Simulation summary

PBEsol gives Cd3SnS3Se (space group P4/mmm) an elastic constant C33 of 137.4 GPa, an elastic constant C44 of 25.49 GPa, an isotropic Poisson ratio (VRH) of 0.304, a polycrystalline longitudinal elastic wave velocity vl of 4.409 km/s, a vt (polycrystal) of 2.341 km/s and a Debye temperature derived from elastic moduli of 281.2 K. HSE06 predicts that Mg3Sc4Al (space group P4/mmm) has an elastic constant C33 of 75.97 GPa, an elastic constant C44 of 71.82 GPa, an isotropic Poisson ratio (VRH) of 0.223, a polycrystalline longitudinal elastic wave velocity vl of 6.512 km/s, a vt (polycrystal) of 3.888 km/s and a Debye temperature derived from elastic moduli of 456.0 K. PBEsol predicts that FrKNaSb (space group P-3m1) has an elastic constant C33 of 11.07 GPa, an elastic constant C44 of 8.20 GPa, an isotropic Poisson ratio (VRH) of 0.233, a polycrystalline longitudinal elastic wave velocity vl of 2.301 km/s, a vt (polycrystal) of 1.357 km/s and a Debye temperature derived from elastic moduli of 129.1 K. r2SCAN gives CsCaP (space group P4/nmm) an elastic constant C33 of 36.11 GPa, an elastic constant C44 of 7.48 GPa, an isotropic Poisson ratio (VRH) of 0.275, a polycrystalline longitudinal elastic wave velocity vl of 3.565 km/s, a vt (polycrystal) of 1.987 km/s and a Debye temperature derived from elastic moduli of 201.3 K. PBEsol predicts that Ti4InSiC2 (space group P-6m2) has an elastic constant C33 of 296.5 GPa, an elastic constant C44 of 117.6 GPa, an isotropic Poisson ratio (VRH) of 0.204, a polycrystalline longitudinal elastic wave velocity vl of 7.523 km/s, a vt (polycrystal) of 4.589 km/s and a Debye temperature derived from elastic moduli of 631.8 K. r²SCAN+D3(BJ) gives HfS2 (space group P-3m1) (with the lattice vectors of PtS2) an elastic constant C33 of 195.5 GPa, an elastic constant C44 of 59.26 GPa and an isotropic Poisson ratio (VRH) of 0.272. r2SCAN predicts that YCu3B2 (space group P6/mmm) has an elastic constant C33 of 200.6 GPa, an elastic constant C44 of 104.7 GPa, an isotropic Poisson ratio (VRH) of 0.290, a polycrystalline longitudinal elastic wave velocity vl of 6.130 km/s, a vt (polycrystal) of 3.335 km/s and a Debye temperature derived from elastic moduli of 484.6 K. PBEsol gives Li2CaMgBr6 (space group R3) (with the lattice vectors of Li2CaMgCl6) an elastic constant C33 of 79.70 GPa, an elastic constant C44 of 22.89 GPa, an isotropic Poisson ratio (VRH) of 0.358, a polycrystalline longitudinal elastic wave velocity vl of 4.418 km/s, a vt (polycrystal) of 2.078 km/s and a Debye temperature derived from elastic moduli of 252.1 K. HSE06 gives Al5PtCo2 (space group I4/mmm) an elastic constant C33 of 171.9 GPa, an elastic constant C44 of 61.57 GPa, an isotropic Poisson ratio (VRH) of 0.319, a polycrystalline longitudinal elastic wave velocity vl of 5.878 km/s, a vt (polycrystal) of 3.033 km/s and a Debye temperature derived from elastic moduli of 429.1 K. PBEsol predicts that HfTaAg (space group P4/nmm) has an elastic constant C33 of 205.8 GPa, an elastic constant C44 of 81.81 GPa, an isotropic Poisson ratio (VRH) of 0.319, a polycrystalline longitudinal elastic wave velocity vl of 4.075 km/s, a vt (polycrystal) of 2.103 km/s and a Debye temperature derived from elastic moduli of 265.7 K. r2SCAN gives Ba2RuCdN (space group P4/mmm) an elastic constant C33 of 253.7 GPa, an elastic constant C44 of 22.67 GPa, an isotropic Poisson ratio (VRH) of 0.291, a polycrystalline longitudinal elastic wave velocity vl of 3.866 km/s, a vt (polycrystal) of 2.099 km/s and a Debye temperature derived from elastic moduli of 235.2 K. PBEsol predicts that Zr2Ni4ZnAl (space group P-3m1) has an elastic constant C33 of 248.5 GPa, an elastic constant C44 of 56.34 GPa, an isotropic Poisson ratio (VRH) of 0.335, a polycrystalline longitudinal elastic wave velocity vl of 5.684 km/s, a vt (polycrystal) of 2.829 km/s and a Debye temperature derived from elastic moduli of 390.9 K.